DFT results

Compound; Space group; Case; Method; Result
MnIr₄Ge₆; I4̄2m, No. 121; on the lattice of MnCo4Ge6; DFT (r2SCAN); "mean distance to the nearest neighbour 2.297 Å; mean distance from the Ir site to its 9 nearest neighbours 2.479 Å"
K₂CaPbCl₆; Fm3̄m, No. 225; -; DFT (LDA); hole mass (harmonic mean over directions) 1.052 m_e
MgSnN₂ (magnesium tin nitride); R3̄m, No. 166; -; DFT-PBEsol; volume 11 Å³/atom
Ge₂Si₂C; Imm2, No. 44; at 4 GPa; GFN1-xTB (tight binding); density of states within about 0.2 eV of the Fermi level 0.108 states/eV per atom